Simulation summary

## ordered HfS1.5Te0.5, V_Hf⁰ (4-fold site) in a sheet, 36-atom cell, from the pure elements
r²SCAN results
energy of formation: 6.4 eV

## Ag5Cu3 (Cm), neutral Ag vacancy (site 2 of 4), 32-atom cell, Cu-rich
AM05 results
remark: doubtful: it includes the strain energy of another functional's geometry
energy of formation: 1.7 eV

## trigonal GaAl5P2As4 (P3m1), Al_P⁰ (next to 4 Al), 48-atom cell, from the pure elements
PBEsol+D3 results
remark: doubtful: it includes the strain energy of another functional's geometry
energy of formation: 3.8 eV

## triclinic HgZn6Te7 (P1), Zn_Te⁰ (site 6 of 7), 28-atom cell, from the pure elements
r²SCAN results
energy of formation: 3.7 eV

## PtPd6Cu (P4/mmm), neutral Cu vacancy, 32-atom cell, from the pure elements
PET-OMAD-S (machine-learned potential) results
energy of formation: 1.6 eV

## Sc4SiSe3 (I4/mmm), neutral Si-on-Se antisite (site 2 of 2), 32-atom cell, from the pure elements
MS-PBEl results
remark: doubtful: it includes the strain energy of another functional's geometry
energy of formation: 1.7 eV

## monoclinic ordered In0.25Ga0.75As (Pm), In_i⁰, 32-atom cell, from the pure elements
HSE results
remark: doubtful: it includes the strain energy of another functional's geometry
energy of formation: 3.1 eV

## In6NAs5 (Cm), neutral In vacancy (site 2 of 4), 36-atom cell, from the pure elements
PET-OMAD-S+D3(BJ) (machine-learned potential) results
energy of formation: 2.9 eV

## tetragonal Ca2Cu3NiAs4 (P-4m2), V_As⁰ (site 3 of 3), 30-atom cell, from the pure elements
PET-OMAD-S (machine-learned potential) results
energy of formation: 2.9 eV

## monoclinic Tl2PbZrS4 (C2/c), Tl_Zr⁰, 32-atom cell, from the pure elements
GGA-PBEsol results
energy of formation: 5.2 eV

## hexagonal Sc4SnBiN2 (P-6m2), Sn_Sc⁰ (site 1 of 2), 32-atom cell, from the pure elements
SevenNet-l3i5 (machine-learned potential) results
energy of formation: 3.7 eV

## Hf4Ti2CN5 (P3m1), neutral N-on-C antisite, 48-atom cell, from the pure elements
r²SCAN results
energy of formation: -1.5 eV

## hexagonal V2RhC (P6_3/mmc), Vac_V⁰, 32-atom cell, from the pure elements
r²SCAN+SOC results
remark: doubtful: it includes the strain energy of another functional's geometry
energy of formation: 3.8 eV

## triclinic Sc6SbAs3S2 (P-1), N_i⁰, 36-atom cell, from the pure elements
PET-MAD-S 1.6 (machine-learned potential) results
energy of formation: 0.3 eV

## Cr5MnSi2 (P-4m2), neutral Cr vacancy (site 1 of 2), 32-atom cell, from the pure elements
r²SCAN+rVV10 results
remark: doubtful
energy of formation: 1.4 eV

## monoclinic Ba2ScP2 (C2/c), V_Ba⁰, 30-atom cell, from the pure elements
r²SCAN results
energy of formation: 1.1 eV